Calculated properties

r2SCAN+D3(BJ)-ATM gives the (11-20) surface of Ga2AsSb [P3m1] (8.4 Å film) a conduction band minimum below the vacuum level of 3.82 eV.

GGA-PBEsol predicts that a freestanding sheet of ordered Sn0.5Ge0.5Se2 has a conduction band minimum below the vacuum level of 5.51 eV.

GGA-PBE predicts that SrZn2N2(11-20) surface [#164] (film thickness 3.6 Å) has a conduction band minimum below the vacuum level of 2.67 eV.

PW91 gives In2S3(10-11) surface [#167] (film thickness 11.0 Å) a conduction band minimum below the vacuum level of 5.49 eV.

DFT-LDA predicts that a sheet of MoSSe [Cm] (1 layer) (remark: doubtful) has a conduction band minimum below the vacuum level of 4.03 eV.

GGA-PBE predicts that a freestanding sheet of WTe2 has a conduction band minimum below the vacuum level of 3.46 eV.

RPBE predicts that sphalerite-type CdTe(110) surface (film thickness 11.7 Å) has a conduction band minimum below the vacuum level of 3.85 eV. In experiments on CdTe (F-43m), the electron affinity is 4.2 eV.

PBEsol+D3(BJ)+SOC predicts that a freestanding sheet of beta-GaSe (4-layer slab) has a conduction band minimum below the vacuum level of 4.15 eV. When GaSe (phase not stated) is measured, the electron affinity is 3.35 eV.

r2SCAN meta-GGA predicts that LiNbO3(001) surface [#15] (film thickness 14.7 Å) has a conduction band minimum below the vacuum level of 3.28 eV. Experimentally, LiNbO3 (R3c) has an electron affinity of 1.5 eV.

revPBE+D3 gives a freestanding sheet of Hg3AsSe4I [#186] (2-layer slab) (remark: doubtful) a conduction band minimum below the vacuum level of 3.66 eV.

GGA-PBEsol gives a freestanding sheet of MoS2 a conduction band minimum below the vacuum level of 4.18 eV.

rev-vdW-DF2 predicts that a sheet of LiNH2O3 [P21/c] (1 layer) has a conduction band minimum below the vacuum level of 3.91 eV.